First-principles data

Q: What does PBEsol give for monoclinic NiAg5In4 (space group C2/m, no. 12) (ε_biax = +1.2% in the (001) plane)?
A: The cell volume per atom is 20.2 Å^3/atom.

Task: estimate the r²SCAN result for monoclinic Sc2FeRu3C2P2 (space group Cm, no. 8).
Answer: shortest bond length from Sc to its first coordination sphere 2.459 angstrom and maximum first-shell bond length around scandium 2.542 angstrom